First-principles data

With HSE06, we obtain for a two-dimensional (2D) nanosheet of cadmium(II) bromide (CdBr2) a conduction band minimum below the vacuum level of 3.57 eV.

Calculations on the fluorite neptunium(IV) oxide (110) surface (film thickness 5.6 Å) with HISS yield a conduction band minimum below the vacuum level of 1.08 eV.

With r²SCAN, we obtain for the (11-20) surface of MgCd2ZnSe4 (P3m1) (8.4 Å film) a conduction band minimum below the vacuum level of 3.84 eV.

Calculations on a slab model of the (001) surface of strontium nitride fluoride (Sr2NF) (approximately 13 Å thick, with Br on the outermost F sites) with HSE06 yield a conduction band minimum below the vacuum level of 2.18 eV.

Calculations on the Cs2PbCl2Br2 (001) surface (I4/mmm) (film thickness 8.9 Å) with r2SCAN+SOC yield a conduction band minimum below the vacuum level of 3.15 eV.

Calculations on the ordered PbS0.5Se0.5 (100) surface (Pmn21) (film thickness 4.3 Å) with PBE0@PBE yield a conduction band minimum below the vacuum level of 2.68 eV.

With r2SCAN+D3(BJ), we obtain for a two-dimensional (2D) nanosheet of GaBNP a conduction band minimum below the vacuum level of 3.88 eV.

With HSE12, we obtain for the Cu2ZnSiO4 (010) surface (C2/m) (film thickness 4.2 Å) a conduction band minimum below the vacuum level of 3.78 eV.

With WC, we obtain for the (100) surface of BeZn3Se4 (I-42m) (11.0 Å film) a conduction band minimum below the vacuum level of 4.91 eV.

Calculations on the (101) surface of NaReO4 (I41/a) (9.8 Å film) with HSE06@PBE yield a conduction band minimum below the vacuum level of 2.82 eV.

Calculations on the MgSc2SnO6 (10-10) surface (P-3m1) (film thickness 8.7 Å) with r²SCAN yield a conduction band minimum below the vacuum level of 3.69 eV.

With HSE06, we obtain for a sheet of Ge8SeS3Te4 (remark: doubtful) a conduction band minimum below the vacuum level of 3.37 eV.